PtAl2 (platinum dialuminide) (space group No. 225), (3 3 1) slab, outer planes as cut: Pt/Al/Al/Pt at depths of 0.0/0.3/1.0/1.4 Å; RPBE//rev-vdW-DF2 (remark: not checked against measurements); work function φ 4.26 eV
Pb (space group Fm-3m), (223) surface, unreconstructed, vicinal to (111); LDA on rescaled PBEsol geometries (remark: not checked against measurements); work function φ 4.06 eV; vs measured: Pb (Fm-3m): work function 4 eV (value at 0 K)
TiN (titanium(III) nitride) (space group No. 225), (2 2 1) slab, unreconstructed vicinal with (111) terraces ending in N, next-to-lowest-energy edge termination in PBEsol with chemical potentials halfway between their limits, least coordinated site 2-coordinate N, 0.33 extra N per repeat compared with bulk and terraces; r²SCAN+rVV10 on rescaled PBEsol geometries (remark: not checked against measurements); work function φ 7.48 eV; vs measured: TiN (Fm-3m): work function 4.5 eV
WSi2 (tungsten silicide), (4 3 -3) free surface, C11b structure, unreconstructed, vicinal to (110); LDA on rescaled PBEsol geometries (remark: not checked against measurements); work function φ 4.52 eV
WAl5(10-11) surface (space group No. 182), outer planes as cut: Al/Al/Al/Al at depths of 0.0/0.3/0.6/1.0 Å, number 1 by rising energy of 3 such terminations, which differ deeper down; RPBE//rev-vdW-DF2 (remark: not checked against measurements); work function φ 4.53 eV
W (wolfram) (space group No. 229), (5 5 -2) free surface, unreconstructed (110) vicinal; LDA on rescaled PBEsol geometries (remark: not checked against measurements); work function φ 4.62 eV
NiAl (nickel monoaluminide) (space group No. 221), (6 -1 1) free surface, unreconstructed, vicinal to Al-ended (100), third lowest-energy edge termination in PBEsol at midway chemical potentials, whose least coordinated atom is Al with 4 neighbours, with 1 more Al atom per period than the crystal and its terraces would have; r²SCAN+rVV10 on rescaled PBEsol geometries (remark: not checked against measurements; run without spin, though a magnetic state lies lower); work function φ 4.23 eV
Ta (elemental tantalum) (space group No. 229), (5 5 -2) free surface, unreconstructed (110) vicinal; r²SCAN+rVV10 on rescaled PBEsol geometries (remark: not checked against measurements; run without spin, though a magnetic state lies lower); work function φ 4.35 eV